Formula & Symmetry & Case & Functional & Remark & Result \\
\hline
one hafnium atom on a free-standing, defect-free hexagonal BN monolayer & - & where it lands & r2SCAN+rVV10 & this method missed its lab check & atom–sheet distance, measured from the sheet's mid-plane 2.11 Å \\
dissociation of adsorbed AlH(Me-amd) into adsorbed AlH and adsorbed Me-amd on Ir(111) & - & Me-amd: N,N'-dimethylacetamidinate & harmonic transition-state theory on RPBE//rev-vdW-DF2 & a bond is so stretched that an adsorbate may be little more than its pieces & lg(k$_{fwd}$/s⁻¹) at 200 °C -6.1; lg(k$_{fwd}$/s⁻¹) at 300 °C -3.3; lg(k$_{fwd}$/s⁻¹) at 400 °C -1.3 \\
amorphous In-Ga-Zn-O (In:Ga:Zn = 5:1:3) & - & O atom (bonded to 1 In and 3 Zn; 3.35 Å from the defect) at interstitial H (charge +1; as a hydroxyl; nearest metals Zn at 2.6 Å, In at 2.8 Å, Zn at 2.8 Å, In at 2.9 Å and Ga at 3.0 Å) & DFT (r2SCAN) & not checked against measurements; a learned potential made the glass; includes a lasting rearrangement of the glass; without the cell's charged background, about 0.2 eV higher per unit of positive charge; with the core hole its sign may differ & initial-state O 1s core-level binding energy shift relative to the O average in the defect-free film 0.02 eV; initial-state ΔBE(O 1s) vs. the same atom without the defect 0.05 eV \\
the gas-phase reaction AlH2(EtCp) → AlH(EtCp) + H & - & - & ωB97M(2)//PBE0-D3(BJ) & not checked against measurements & reaction enthalpy at 298 K 337.4 kJ mol⁻¹ \\
Ni2AuSn4 & R-3m & r2SCAN structure & r2SCAN + Boltzmann transport with a constant mean free path & not checked against measurements & transverse orbital magnetoresistance ratio averaged over three axes for field times mean free path of 100 T nm 1.6 %; transverse orbital magnetoresistance ratio averaged over three axes for field times mean free path of 1000 T nm 48 %; orbital contribution to the longitudinal magnetoresistance at Bλ = 100 T nm, averaged over x, y and z 1.0 %; orbital contribution to the longitudinal magnetoresistance at Bλ = 1000 T nm, averaged over x, y and z 27 % \\
Cl replacing Cu at the (101)[010] STGB in θ-CuAl$_2$ & - & one solute atom per 0.92 nm² & DFT (r2SCAN) & not checked against measurements; a lower structure of the clean boundary exists; the solute relaxes over 1 Å off that site & ΔE$_{seg}$ for the lowest-energy segregation site, bulk CuAl$_2$ substitutional reference (negative = attractive) -1.21 eV \\
aqueous Si(NH$_2$)$_3$-OSiH$_3$ + HF + H$_3$O⁺ reaction (Si–O cleavage, silicon oxynitride cluster model) & - & 3 further explicit waters, etchant at 1 mol/L, its parts already together, associative path & ωB97M-V/C-PCM//B3LYP-D4 & this method missed its lab check; in ωB97M-V/SMD it lies below a neighboring minimum, so is no barrier from that side & free energy at 25 °C of the second activated complex (2 hydrogen transfers) relative to the sum of the individual reactant free energies -72.3 kJ mol⁻¹; G(TS4) − G(separated reactants) for H transfer at 25 °C -94.1 kJ mol⁻¹ \\
β-Ga$_2$O$_3$ & C2/m, no. 12 & P substituting for O, threefold (two tetrahedral Ga neighbors) O site, charge -1, P relaxed off the site, no free-carrier scattering, 1e20 defects/cm³, averaged over directions & r2SCAN + T-matrix and Boltzmann transport & this method missed its lab check on dopants that give free carriers; the defect's scattering is probably a little low & lattice thermal conductivity κ$_L$ at 200 K 21.2 W/(m·K); lattice thermal conductivity κ$_L$ at 400 K 10.9 W/(m·K); lattice thermal conductivity κ$_L$ at 600 K 7.52 W/(m·K) \\
melt-quenched amorphous InGaZnO$_4$ (quench rate 270 K/ps) & - & O atom (bonded to 3 In and 1 Zn; 2.93 Å from the defect) at an O vacancy (charge 0; the missing O was bonded to 1 In, 1 Ga and 1 Zn; nearest metals Ga at 1.6 Å, In at 2.4 Å, Zn at 2.5 Å, Zn at 2.8 Å and In at 3.0 Å) & LAK on r2SCAN geometries & such values missed their lab check; a learned potential made the glass; it may ionize in a larger cell & ¹⁷O C_Q 1.68 MHz \\
AlN in the wurtzite structure with 4.17% C and 4.17% O anion substitution & - & stress-free, Al48C2N44O2 cell & DFT (LDA) & - & κ$_⊥$ (static, perpendicular to c, fixed strain) 8.27; ε$_{33}$^S (static) 10.01 \\
the reaction CHOH* → CH* + OH* on Ru/Si-terminated CsCl-type RuSi(110) & - & - & rev-vdW-DF2 & this method missed its lab check & activation energy from the adsorbed reactant 0.77 eV \\
bare C54-TiSi2(001) & - & surface Ti atom (bonded to 8 Si, and to N of the adsorbate; level with the adsorbate-free surface's top heavy atom) beside intact adsorbed pyridine, coverage 0.64 per nm² & RPBE ΔSCF on r2SCAN+rVV10 geometries & its lab check passed, but had no case like this; the thin slab distorts; the surface is metastable, as it has a lower form & Ti 2p3/2 chemical shift referenced to the substrate's own Ti 2p3/2 line 0.55 eV \\
gas-phase dissociation styrene⁺ → C8H7 (SMILES [CH]=Cc1ccccc1) + H⁺ & - & - & ωB97M-V//ωB97X-D3(BJ) & not checked against measurements & ΔE$_{diss}$(0 K) 9.93 eV \\
reaction cyclo[C(CH2CH3)CH2CH2CHCH]* → EtCpH* + H* on Al-terminated RuAl(100) & - & EtCpH: 1-ethylcyclopentadiene & rev-vdW-DF2 & - & TS C···H distance (bond cleavage) 1.52 Å; imaginary frequency of the transition state (magnitude, rigid slab) 1255 cm⁻¹; net Bader charge of the adsorbate at the transition state -1.38 e; change in forward activation energy on including zero-point energy -0.18 eV \\
dissociation of adsorbed HCHO into adsorbed CH$_2$ and an adsorbed O atom on Si-terminated PtSi(011) (axes b < a < c) & - & - & harmonic transition-state theory on rev-vdW-DF2 & this method missed its lab check on barriers; the surface itself rearranges & log10 of the backward rate constant in site⁻¹ s⁻¹ at 300 °C and unit coverages 5.8 \\
uncovered (0001) face of ruthenium & - & Si atom (in C8H20N2Si; bonded to 2 N, and to 2 Ru of the surface) of reacted SiH2(NHtBu)2 (split into C8H21N2Si (on Ru) and H (on Ru)), coverage 0.63 per nm² & r2SCAN+rVV10 & other products may be lower & minimum bond distance r$_{min}$(Si–N) 1.73 Å; longest Si-N bond distance 1.82 Å; shortest Si–Ru bond length to the surface 2.35 Å; longest adsorbate–surface Si–Ru bond 2.39 Å; height z (z = 0 at the top heavy atom of the adsorbate-free surface) 1.9 Å \\
cubic Al$_3$Sc & Pm-3m, no. 221 & unsupported 0.72-nm-thick nanosheet with (110) faces, made, 5 atomic layers, both faces Al-terminated, with 4.2 N atoms/nm² adsorbed in an ordered layer on the top face & DFT (r2SCAN) & this method missed its lab check on elements' work functions & WF (avg. of top and bottom faces) 4.25 eV \\
fluorinated α-Al2O3(0001), with 15.3 F per nm² & - & reaction AlBr* + F* + SiBr4(g) → AlBr2* + SiFBr3(g) at a top Al atom (originally bonded to 3 O and 3 F), 1.37 nm² cell & RPBE//r2SCAN+rVV10 & not checked against measurements; a state may be metastable & reaction energy of ligand uptake 1.55 eV \\
W(C2H5)F4 adsorbed on W(110) & - & - & rev-vdW-DF2 & some starts fell apart, so it may be short-lived & Bader charge on the adsorbate (net) -1.28 e; ΔΦ$_{ads}$ at an area of 1.14 nm² per adsorbate 0.43 eV; ω$_{max}$ of the adsorbate (harmonic) 3025 cm⁻¹ \\
solution-phase reaction NH$_2$OH + SiF(NH$_2$)$_2$(NHSiH$_3$) → SiF(NH$_2$)$_2$(ONH$_2$) + SiH$_3$(NH$_2$) (solvent: water) & - & undissociated molecules at 1 mol/L in pure water, no explicit solvent & DLPNO-CCSD(T)/CBS//B3LYP-D4 plus ωB97M-V/SMD solvation & checked against only a few measurements & free energy of reaction ΔG$_r$ (T = 25 °C) -24.9 kJ mol⁻¹ \\
gaseous RhOCl2 & - & name: dichlorooxorhodium & ωB97X-D3(BJ) & - & harmonic vibrational frequency of mode 1 of 6 (ascending order) 107 cm⁻¹; harmonic vibrational frequency of mode 2 of 6 (ascending order) 114 cm⁻¹; harmonic vibrational frequency of mode 3 of 6 (ascending order) 207 cm⁻¹; harmonic vibrational frequency of mode 4 of 6 (ascending order) 404 cm⁻¹; harmonic vibrational frequency of mode 5 of 6 (ascending order) 437 cm⁻¹; harmonic vibrational frequency of mode 6 of 6 (ascending order) 1070 cm⁻¹ \\
InP & - & Ga substituting for P, net spin 0 μB at charge +4 and 1 μB at charge +3, in a metastable form at charge +3 & DD-r2SCAN & it has rearranged away from the named sites; one charge is never the lowest (negative U); such values missed their lab check & vertical photoluminescence energy for electron capture at charge +4 0.93 eV; E$_{opt}$ (vertical), hole photoionization to the valence band from charge +4 0.55 eV \\
reaction OH* → H* + O* on Ni/Si-terminated NiSi(010) (axes b < a < c) & - & - & optB88-vdW//rev-vdW-DF2 & the same calculation in rev-vdW-DF2 missed its lab check & activation energy from the adsorbed reactant 1.04 eV \\
elementary step cyclo[C(CHCH$_2$)CHCHCHCHCH]* → cyclo[C(CHCH)CHCHCHCHCH]* + H* on the Mo(321) surface & - & - & harmonic transition-state theory on rev-vdW-DF2 & this method missed its lab check on barriers & lg(k$_{fwd}$/s⁻¹) at 200 °C 6.2; lg(k$_{fwd}$/s⁻¹) at 300 °C 7.5; lg(k$_{fwd}$/s⁻¹) at 400 °C 8.4; log10 of the backward rate constant in site⁻¹ s⁻¹ at 300 °C and unit coverages 3.8; log10 γ at 300 °C, γ = reaction probability per gas-surface collision 0.0 \\